When CuIrS2 in C2/m is calculated with DFT-HSE06, the calculated smallest direct gap is 1.806 eV.